First-principles data

crystal; system; method; remark; Gibbs energy of the first transition state relative to the separated reactants (Sb-O forms, 25 °C) [kJ/mol]
aqueous cleavage of the Sb-O bond of Sb(OH)2-OSb(OH)2 (a cluster model of the native oxide of a III-V compound of Sb) by acid hydrolysis with H3O⁺; 1 M etchant, 3 more waters treated explicitly, associative channel; r²SCAN-D4/SMD//B3LYP-D4; "this method missed its lab check; in ωB97M-V/SMD it lies below a neighboring minimum, so is no barrier from that side; probably too high, as the hydronium must stay beside the bond"; 9.6